r2SCANh gives orthorhombic ordered PbHf$_{0.5}$Ti$_{0.5}$O$_{3}$ (Pmm2, #25) a calculated min. direct gap of 3.495 eV.